Calculated properties

PBEsol on rescaled r²SCAN geometries run on titanium monocarbide (#225), F interstitial, F kicks out one C and occupies its site, F2 partial pressure of 1 bar, neglecting compound formation (remark: not checked against measurements; beyond the dilute limit, so only a formal value) finished: log10 of the fluorine solubility (atoms per host atom) at 100 °C = 7.0, log10 of the fluorine solubility (atoms per host atom) at 400 °C = 2.3, log10 of the fluorine solubility (atoms per host atom) at 800 °C = 0.1